## NaLiBe2Bi2 (P-3m1)
optB86b-vdW results
formation energy: -0.04 eV/atom

## LiCd2AlO4 (I-42m)
MACE-MPA-0 (machine-learned potential) results
formation energy: -1.96 eV/atom

## MgHg3O4 (Cmmm)
DFT (r2SCAN) results
formation energy: -0.85 eV/atom

## SiCO2Cl (C2/m)
SevenNet-0 (machine-learned potential) results
formation energy: -1.05 eV/atom

## MgRh2In (Fm-3m)
RPA@r2SCAN results
formation energy: -0.58 eV/atom

## Sc3Ru2Al (P4/mmm)
PET-OMAD-S (machine-learned potential) results
formation energy: -0.58 eV/atom

## Ba3W2O9 (R-3m)
PBEsol+D3(BJ) results
formation energy: -2.82 eV/atom

## Bi2TeSe2 (C2/m)
rVV10 results
formation energy: -0.34 eV/atom
lab value: Bi2TeSe2 (R-3m): formation enthalpy -128 kJ/mol

## ZrTaAl (Imma)
rMS-RPBEl results
formation energy: -0.27 eV/atom

## alpha-Bi2SeO5
HSE06+D3(BJ) results
formation energy: -1.12 eV/atom
lab value: formation enthalpy -884.5 kJ/mol (298.15 K, determinations scatter widely, none recommended, decomposition vapour pressure)

## Hf2SnSSe5 (Cm)
vdW-DF2 results
formation energy: -1.00 eV/atom

## KNaAu2Te2 (P-3m1)
PBEsol+D3 results
remark: doubtful: it includes the strain energy of another functional's geometry
formation energy: -0.41 eV/atom

## Ti3Te (Pm-3n)
PET-OMAD-S (machine-learned potential) results
formation energy: -0.45 eV/atom

## β-BaHfP2O8
AM05 results
remark: doubtful: it includes the strain energy of another functional's geometry
formation energy: -2.85 eV/atom

## IrWO5 (Amm2)
DFT-PBEsol results
formation energy: -1.44 eV/atom

## TiGeP2O (Cc)
DFT-PBEsol results
formation energy: -0.72 eV/atom

## SnGe7Si4 (P1)
rev-vdW-DF2 results
remark: doubtful: it includes the strain energy of another functional's geometry
formation energy: 0.05 eV/atom

## Ti6W3NiPd2 (Immm)
optPBE-vdW results
remark: doubtful: it includes the strain energy of another functional's geometry
formation energy: -0.25 eV/atom

## Er2SbSe (R-3m)
PET-OMat-S (machine-learned potential) results
formation energy: -1.39 eV/atom

## SrCaHf3O8 (Cm)
SevenNet-l3i5 (machine-learned potential) results
formation energy: -3.40 eV/atom

## Ba2In6BiSb (Amm2)
DFT (r2SCAN) results
formation energy: -0.44 eV/atom

## Cd2SnSiBi4 (I-42m)
MACE-MPA-0 (machine-learned potential) results
formation energy: 0.17 eV/atom

## calcium dioxide (C2/c)
MACE-MPA-0 (machine-learned potential) results
formation energy: -2.12 eV/atom
lab value: CaO2 (I4/mmm): formation enthalpy -652.7 kJ/mol (298 K)

## TeO2 (Pmc21)
r2SCAN+rVV10 results
formation energy: -1.14 eV/atom
lab value: TeO2 (P41212): formation enthalpy -77.69 kcal/mol (298 K)